We ran r2SCAN+U on Co3ZnO4 (space group #186) and found that its cell volume per atom is 12 Å^3/atom. We ran r²SCAN on Hg2Cs (space group #140) and found that its cell volume per atom is 42 Å^3/atom. We ran r²SCAN on Cu2SrS2 (space group #12) and found that its cell volume per atom is 23 Å^3/atom. We ran r2SCAN+rVV10 on Ta2CaNa2O7 (space group #139) and found that its cell volume per atom is 13 Å^3/atom.